Compound; Symmetry; System; Method; Lowest frequency by PBEsol among the optical phonons at the zone's centre and the waves that double the cell [cm⁻¹]
CsRb3AuSb; Cmcm; element: Cs; PBEsol; -7
CsYCdSe3; Cmcm; element: Cs; PBEsol; 18